Computed values

LDA run on perovskite-type SrHfO3 in which 1 Sr are replaced by Bi and 1 Sr by K, per 8 formula units, cell relaxed to zero stress, most favorable configuration found, in space group Pm, pseudocubic coordinate system with a ≤ b ≤ c (remark: the same calculation in PBEsol on the r2SCAN+rVV10 structure missed its lab check) finished: ion-clamped dielectric constant in the a direction = 4.66, bb component of the electronic dielectric tensor = 4.68, high-frequency relative permittivity parallel to the c axis = 4.67
PBEsol on r2SCAN+rVV10 geometries run on (001)-oriented rock-salt MgO/ZnO superlattice, repeated bilayers of 3 and 1 cation planes, free of stress, P4/mmm symmetry, pseudocubic axes chosen so that a ≤ b (remark: this method missed its lab check) finished: ion-clamped dielectric constant in the a direction = 3.68, bb component of the electronic dielectric tensor = 3.68, high-frequency relative permittivity parallel to the c axis = 3.58
LDA run on rock-salt MgO with 2 Zr for Mg and 2 Mg vacancies in 16 formula units, lowest arrangement found, stress-free, space group C2/m, pseudocubic axes a ≤ b ≤ c (remark: the same calculation in PBEsol on the r2SCAN+rVV10 structure missed its lab check) finished: ion-clamped dielectric constant in the a direction = 3.50, bb component of the electronic dielectric tensor = 3.48, high-frequency relative permittivity parallel to the c axis = 3.48
PBEsol run on anatase TiO2 with 4 V for Ti and 1 Ti vacancy in 12 formula units, lowest arrangement found, stress-free, space group P1, the ideal anatase cell's axes a ≤ b (remark: the same calculation in PBEsol on the r2SCAN+rVV10 structure missed its lab check) finished: ion-clamped dielectric constant in the a direction = 6.92, bb component of the electronic dielectric tensor = 6.75, high-frequency relative permittivity parallel to the c axis = 6.30
LDA run on perovskite SrTiO3 with 1 Nd for Sr and 1 Al for Ti in 8 formula units, one quasi-random cell, stress-free, space group P1, pseudocubic axes a ≤ b ≤ c (remark: the same calculation in PBEsol on the r2SCAN+rVV10 structure missed its lab check) finished: ion-clamped dielectric constant in the a direction = 5.93, bb component of the electronic dielectric tensor = 5.98, high-frequency relative permittivity parallel to the c axis = 5.99